Simulation summary

Interstitial zinc (Zn_i) in ZnSb2O4 in P42/mbc, #135 (in the growth regime where the defect forms most readily) was studied in r2SCAN with HSE06 band edges (remark: further charges may be stable), where its formation energy with the Fermi level at midgap equals 2.81 eV.
Within DFT (r2SCAN), the (110) face of cubic Laves phase Zn2Hf (top layer Zn, then HfZn and, on the other side, top layer HfZn, then Zn) is found to have a γ_avg of 1.84 J/m² and a tensile surface stress averaged over both faces and all in-plane directions of 1.5 N/m.
Within DFT (r2SCAN), the arsenic-oxygen pair (As_Ge–O_i) in diamond-cubic Ge in Fd-3m, #227 is found to have a pair binding energy (positive = bound) for As_Ge^{•} + O_i^{×} ⇌ (As_Ge–O_i)^{•} of 0.15 eV.
Within r2SCAN with HSE06 band edges, an oxygen-site vacancy (V_O) in MgSO4 in Cmcm, #63 (Wyckoff position 8g (0.23, 0.46, 0.25)) (remark: further charges may be stable) is found to have a FWHM at 300 K of the luminescence from electron capture by a centre of charge +1 of 1.03 eV.
Within hybrid DFT (HSE06), Ti on Si's site next to a vacancy of Si in 4H-SiC in P63mc (remark: Ti_Si–v_Si(-1) can rearrange into a lower defect; Ti_Si–v_Si can rearrange into a lower defect) is found to have a (−/2−) defect level above the top of the valence band of 2.15 eV and a (−/2−) defect level below the bottom of the conduction band of 0.99 eV.
A substitutional selenium impurity at the arsenic site (Se_As) in skutterudite CoAs3 (in the growth regime where the defect forms most readily) was studied in r2SCAN with HSE06 band edges (remark: further charges may be stable), where its formation energy with the Fermi level at midgap equals 0.79 eV.
Within r2SCAN+rVV10, SrTeO3·H2O in P21/c, #14 is found to have an exfoliation energy (E_exf) of 26.3 meV Å⁻², an energy per atom required to isolate a layer from the bulk of 49 meV atom⁻¹, an exfoliation energy without layer relaxation of 40.9 meV Å⁻² and a monolayer ionization potential of 6.48 eV.
Within r2SCAN+rVV10 with HSE06 band edges, a substitutional germanium impurity at the phosphorus site (Ge_P) in In2SrP2 in P63/mmc, #194 (in the growth regime where the defect forms most readily) is found to have a formation energy with the Fermi level at midgap of 0.09 eV.